Simulation summary

Compound	Space group	Case	Method	Remark	Result
BaLaZnTaO6	Pc, monoclinic	-	hybrid DFT (HSE06)	-	magnetic moment 0.00 μB per atom
NaTi6Ta4V3NS25	P3, trigonal	-	DFT (r2SCAN)	-	bulk modulus 20 GPa
Li4CaLa2Al2N6	C2/m, monoclinic	-	hybrid DFT (HSE06)	-	calculated least direct gap 3.08 eV; density 4.22 g/cm³
MnRhP(20-21) surface	P-62m, hexagonal	-	DFT (r2SCAN)	-	work function 4.47 eV
Li4NBr	P4/mmm, tetragonal	-	DFT (r2SCAN)	-	magnetic moment 0.00 μB per atom
WIr2	Pnma	(010) surface, slab: large	DFT (r2SCAN)	-	adsorption energy of H2O by r2SCAN -0.95 eV; adsorption energy of NH3 by r2SCAN -1.41 eV; adsorption energy of H2O less that of NH3 by r2SCAN 0.45 eV
Fe12SbO4(PO4)7	P1, triclinic	-	r2SCAN+U	-	calculated band gap with spin-orbit coupling 2.19 eV
Mn2Co3Ni(100) surface	Cmmm, orthorhombic	-	DFT (r2SCAN)	-	work function 4.46 eV
Hg3Ga2Sn6I14Br2Cl8	P-1, triclinic	-	HSE06+D3	-	calculated band gap 2.62 eV
Al16P8I13Br11	P1, triclinic	-	DFT (r2SCAN)	-	formation energy -0.86 eV per atom
LaNi4	R-3m, rhombohedral	-	DFT (r2SCAN)	-	formation energy -0.22 eV per atom
Li2MgBr4	Fmmm	-	r2SCAN+rVV10	-	volume 22.9 Å³ per atom
In3Te2Se	I4/mmm	-	r2SCAN+rVV10	-	volume 28.1 Å³ per atom
Hf4In2C3Bi2	P-3m1, trigonal	-	r2SCAN+rVV10	-	formation energy -0.69 eV per atom
Mg5Cr7O16	C2221, orthorhombic	-	r2SCAN+U	the magnetic order is undecided	magnetic moment 0.29 μB per atom
BaCaSiO4	Pnma, orthorhombic	-	r2SCAN+U ΔSCF, scaled to measurement	in a strongly distorted host	estimated energy of Ce³⁺'s lowest 4f-5d absorption 3.39 eV